First-principles data

Within LAK on r²SCAN geometries, Sb-doped α-Ga2O3 (R-3c) with 6.25% of the Ga sites substituted (2.6×10²¹ cm⁻³) (neutral dopants arranged periodically, fixed undoped r2SCAN cell, without spin-orbit interaction) (remark: not checked against measurements) is found to have a Sb p level centre in the conduction band, measured from the valence-band maximum of 6.88 eV, a bottom of the Sb p level in the conduction band (above the valence band edge) of 6.40 eV, a maximum energy of the Sb p level in the conduction band, relative to the valence band maximum of 7.16 eV, a fractional occupation of the Sb p level in the CB of 0.0 % and a share on Sb of the Sb p level in the conduction band of 39 %.